Task: estimate the DD-r2SCAN result for Cr incorporated on the Ga sublattice (Cr_Ga) in GaSb (gallium antimonide) (total spin moment of 3 μB in the 0 charge state and 4 μB in the -1 charge state) (remark: may be a broken-symmetry spin state).
Answer: generalised configuration coordinate offset ΔQ between the 0 and -1 charge states 2.81 amu^½ Å and maximum atomic displacement between charge states 0 and -1 0.10 Å

Task: estimate the rev-vdW-DF2 result for an ordered monolayer of the alcohol C12H26O (R-OH → RO* + H*, R = dodecyl, H* on a surface anion) on clean (100) facet of MgO (packing density 3.25 molecules/nm², 2 per supercell) (remark: this kind of calculation missed its lab check; such tilts were far too large; protons moved, so the layer isn't quite the equation's product).
Answer: avg. tail tilt vs. surface normal 55 °

Task: estimate the r²SCAN result for the (311) facet of cubic RuAl (ruthenium aluminide) (Pm-3m) (relaxed 1×1 slab with Ru and Al terminations, thickness 16.2 Å, interlayer spacing at the cut 0.45 Å, Al-terminated surface, Ru at a depth of 0.40 Å from the outermost atom) (remark: r2SCAN probably overstates the clean faces' magnetism).
Answer: outward displacement from the ideal bulk position -0.12 Å, in-plane shift Δr∥ from the bulk lattice site 0.11 Å, Bader charge -1.57 e, minimum Ru-Al distance 2.499 Å and on-site magnetic moment m 0.66 μB

Q: What does harmonic transition-state theory on rev-vdW-DF2 give for the reaction Ni(tmeda)Cl2* + Al(CH3)2* → Ni(tmeda)Cl* + Al(CH3)2Cl* on Ni(111) (tmeda: tetramethylethylenediamine) (remark: this method missed its lab check on barriers; a bond is so stretched that an adsorbate may be little more than its pieces; a pose with a barely broken bond is lower; the path may rise further; only an estimate, as no saddle converged)?
A: The log10 of the reverse rate coefficient in s⁻¹ per surface site at 300 °C, for unit coverages of the reacting species is 5.0.

Q: What does ωB97X-D3(BJ) give for the gas-phase oxidative-addition TS for Co(CO)2(NO) + HBr → CoHBr(CO)2(NO) (reaction path with spin multiplicity 1) (remark: spin-contaminated)?
A: The interatomic distance R(Br-H) of the cleaving bond is 1.85 Å, the order of the breaking bromine-hydrogen bond from Mayer analysis is 0.31, the length of the developing cobalt–bromine bond is 2.41 Å, the Co–Br Mayer bond order (forming bond) is 0.70, the length of the developing cobalt–hydrogen bond is 1.50 Å and the Co–H Mayer bond order (forming bond) is 0.56.

Q: What does HSE give for an O vacancy with added H and F near the interface of amorphous Al2O3 on amorphous InGaZnO4 (5.1 Å into the amorphous Al2O3 from interface 1) (remark: one site in one model; this method missed its lab check)?
A: The 1H isotropic hyperfine interaction at the main spin-bearing atom, charge state +1 is 1120.0 MHz.

Q: What does HSE give for Sr on Hf's site next to Sr on Hf's site in HfO2 (Pca21) (charge -1, spin 1/2, about C1 symmetry, nucleus: Hf with 7 O at 2.01 to 2.29 Å, 2.09 Å from the atom with the most spin) (remark: the electron may be partly the host's own; the isotropic part lacks core polarization)?
A: The Hf-177 isotropic HFCC is -24.3 MHz and the ¹⁷⁷Hf dipolar HFC A_dip (A∥ = A_iso + 2A_dip) is -0.90 MHz.

Q: What does r2SCAN ΔSCF on HSE06 geometries give for a Hf atom (bonded to 6 O at 1.99 to 2.15 Å; 3.7 Å from the defect's centre; 3.3 Å into the amorphous Hf0.5Zr0.5O2 from the interface) at interstitial H (charge +1; 4.6 Å into the amorphous Hf0.5Zr0.5O2 from the interface) in a stack of amorphous Hf0.5Zr0.5O2 on amorphous SiO2 (remark: atoms' shifts narrowly missed their lab check; one small model of the interface; the frozen core made Hf's shifts 21% too large in test molecules)?
A: The Hf 4f core-level shift relative to the same atom in the defect-free structure is 0.20 eV.

Q: What does r²SCAN give for GaAlAs2 (P-4m2) with O on 6.25% of the As sites (1.4×10²¹ cm⁻³) (ordered alloy, periodic array of neutral dopants, at the undoped r2SCAN lattice, site symmetry mm2, no spin-orbit coupling) (remark: not checked against measurements; another form is close in energy, and other methods may prefer it)?
A: The total moment μ_tot per dopant is 0.98 μB, the magnetic moment of the oxygen atom is 0.05 μB and the mag. moment on the atoms bonded to O is 0.25 μB.

Task: estimate the ωB97M-V/C-PCM//B3LYP-D4 result for the aqueous cleavage of the Si-N bond of SiF3-NHSi(NH2)3 (a cluster model of silicon nitride) by H3PO4 (3 further explicit waters, etchant at 1 mol/L, a second alternative to the lowest path found, associative path) (remark: this method missed its lab check; ωB97M-V's Si-N barriers are far below those from measured etch rates).
Answer: Gibbs free energy barrier at 25 °C (largest rise from the reactants or any preceding minimum) 59.5 kJ/mol

Task: estimate the r2SCAN + T-matrix and Boltzmann transport result for Be on Ga's site in ZnInGaO4 (R3m) (ordered model, charge +1, no free-carrier scattering, 1e20 defects/cm³) (remark: this method missed its lab check on dopants that give free carriers; the defect's scattering is probably a little low; the real, disordered material conducts heat much less well).
Answer: κ_lat perpendicular to c at 300 K 19.9 W/m·K and c-axis lattice thermal conductivity κL at 300 K 14.0 W/m·K

Q: What does HSE06-D3//r2SCAN+rVV10 give for SF6 adsorbed on bare Cu2O(111) (coverage 0.81 per nm², intact) (remark: not checked against measurements; at best metastable, as a reacted form is lower in r2SCAN+rVV10)?
A: The adsorbate binding energy Eb (more negative = stronger binding) is -0.33 eV.

Task: estimate the RPBE + harmonic transition-state theory on rescaled r2SCAN geometries and vibrations result for migration of the I interstitial in cubic Mo (molybdenum) (Im-3m) (P_HI = P_H2 = 1 bar, hypothetical dilute solution with compound formation suppressed) (remark: not checked against measurements; the small cell strains the interstitial, raising its energy; the small cell strains the saddle, raising its energy).
Answer: log10 permeability in atoms/(m·s) at 100 °C -136.1, log10 permeability in atoms/(m·s) at 400 °C -68.3 and log10 permeability in atoms/(m·s) at 800 °C -36.7

Q: What does r²SCAN give for an O atom (bonded to 3 In and 1 Ga; 2.06 Å from the defect) at an O vacancy holding one H (charge -1; as H on metal; the missing O was bonded to 2 In and 2 Ga; nearest metals Ga at 1.9 Å, In at 2.1 Å, In at 2.2 Å, Ga at 2.3 Å and Ga at 3.6 Å) in amorphous indium gallium oxide with an atomic In:Ga ratio of 1:1 (remark: not checked against measurements; a learned potential made the glass; metals trap two of the electrons, and in HSE06 such forms are almost never as stable as charge +1; without the cell's charged background, about 0.2 eV higher per unit of positive charge; with the core hole its sign may differ)?
A: The initial-state chemical shift of the O 1s binding energy from its mean in the defect-free film is 0.38 eV and the change in the atom's initial-state O 1s binding energy on introducing the defect is 0.92 eV.

Task: estimate the LDA result for Pca2₁ HfO2 with 12.5% Al on cation sites, compensated by vacancies on 3.12% of O sites (biaxially strained (-2%) (111) film, single Hf28Al4O62 SQS, coherent polarization reversal by exchange of the polar and nonpolar spacer layers) (remark: not checked against measurements; a more distorted form of the stress-free polar phase is lower).
Answer: energy offset of the reversed-polarization state from the starting state, without dopant migration -21.1 meV per formula unit and c-axis spontaneous polarization, half the polarization change on switching 41.9 μC/cm2

Q: What does r2SCAN-D4/SMD//B3LYP-D4 give for NH2O⁻-induced splitting of SiH(OH)2-GeH3 (SiGe model cluster) at its Si–Ge bond under aqueous conditions (with 3 extra explicit water molecules and 1 M etchant, via an associative route) (remark: this method missed its lab check)?
A: The G_rel of the reactant complex (RC) at 25 °C, with the infinitely separated reactants set to zero is -31.6 kJ/mol, the Gibbs free energy of the first transition state (Si-O bond formation) relative to the separated reactants at 25 °C is 9.3 kJ/mol, the G_rel of the 1st intermediate (adduct, T = 25 °C, referenced to separated reactants) is -11.4 kJ/mol, the Gibbs free energy of TS2 (Si–Ge bond cleavage) relative to the separated reactants at 25 °C is -6.5 kJ/mol, the G_rel of intermediate 2 after bond scission and attachment of a new group to the center (25 °C, reference: separated reactants) is -46.2 kJ/mol and the G_rel of the 3rd TS (H transfer, T = 25 °C, zero at separated reactants) is -42.6 kJ/mol.

Task: estimate the r2SCAN+rVV10 + harmonic transition-state theory on rescaled r2SCAN geometries and vibrations result for migration of the Cl interstitial in orthorhombic TiSi2 (titanium disilicide) (Cmcm) (chlorine substitutes for and ejects a lattice silicon atom during migration, along [001], where diffusion is fastest, exposed to Cl2 gas at 1 bar, hypothetical dilute solid solution with no compound formed) (remark: not checked against measurements; one hop wasn't confirmed by a DFT saddle, so a barrier may be higher; reaching this path from the most stable site may cost more).
Answer: log10 permeability in atoms/(m·s) at 100 °C -74.6, log10 permeability in atoms/(m·s) at 400 °C -33.4 and log10 permeability in atoms/(m·s) at 800 °C -14.2

Task: estimate the r²SCAN result for a Ga atom (neighbours O at 1.82, 1.85, 1.85 and 1.87 Å; nearest metal Ga at 3.06 Å) in amorphous multicomponent oxide with In, Ga and Zn cations in a mole ratio of 1:1:2 (pristine, quenched model 7) (remark: not checked against measurements; a learned potential made the glass).
Answer: initial-state chemical shift of the Ga 1s binding energy from its mean in the defect-free film -0.01 eV

Q: What does HSE06//r2SCAN+rVV10 give for the reaction 1/2 H2(g) → H(surface) on Si(111) with a full top-site H termination (one H per top Si atom) after adsorbing 3.5 H per nm² (simulation cell with a 1.15 nm² cross-section parallel to the surface) (remark: r2SCAN+rVV10 missed its lab check on metals; a rebuilt layer, which a real surface needn't reach)?
A: The average ΔE of reaction over the coverage range from zero to the present coverage is 0.17 eV and the mean energy of reaction for raising the coverage from 1.7 per nm² to this value is 0.04 eV.

Q: What does RPBE//r2SCAN+rVV10 give for the etch step (*Ge)2(*GeH)Ge• + Cl2(g) → (*Ge)2(*GeH)GeCl + Cl(g) (the dangling bond taking Cl from Cl2) on Ge(100)-(2×1), with one H on each dimer atom (1.28 nm² cell) (remark: r2SCAN+rVV10 missed its lab check on barriers; no saddle was found; other bonds change too; semilocal DFT tends to lower or remove radicals' barriers; the barrier from the intact adsorbed state is unknown)?
A: The maximum energy increase from any state to any later state along the reaction path, counting desorption is 1.37 eV.

Q: What does PBEsol ΔSCF on r2SCAN+rVV10 geometries give for a C atom (bonded to H and 2 C; one of 6 alike) of intact adsorbed Mg(EtCp)2 on surface-hydroxylated (0001) α-Al2O3 (areal density of bridging OH = 15.3 nm⁻²) (θ = 0.73 nm⁻²) (remark: not checked against measurements; partly dissociated, with a bond stretched by over 18%)?
A: The core-level C 1s binding-energy shift (relative to C bonded to H, 2 C and Mg in gaseous Mg(EtCp)2, a mean over 6 such atoms) is -2.88 eV.

Q: What does r²SCAN give for an O atom (bonded to 2 In and 1 Ga; 3.65 Å from the defect) at an O vacancy (charge 0; the missing O was bonded to 1 In and 2 Ga; nearest metals In at 1.6 Å, Ga at 1.8 Å, Ga at 2.1 Å, In at 2.9 Å and In at 3.6 Å) in amorphous multicomponent oxide with In, Ga and Zn cations in a mole ratio of 2:3:1 (remark: such values missed their lab check; a learned potential made the glass)?
A: The C_Q (e²qQ/h) of ¹⁷O is 3.94 MHz and the quadrupole asymmetry parameter η is 0.54.

Task: estimate the GGA-PBEsol result for N diffusion in bulk hcp Ti (remark: the same calculation in r2SCAN missed its lab check).
Answer: energy difference between substitutional N and the most stable state of N there 2.77 eV and interstitial N energy relative to the most stable N site there 0.00 eV

Q: What does HSE06 on r2SCAN geometries give for an O atom (bonded to 2 In and 1 Ga at 1.83 to 2.22 Å) in amorphous multicomponent oxide with In, Ga and Zn cations in a mole ratio of 2:1:2 (pristine, quenched model 5) (remark: such values missed their lab check; a learned potential made the glass)?
A: The C_Q (e²qQ/h) of ¹⁷O is 5.09 MHz.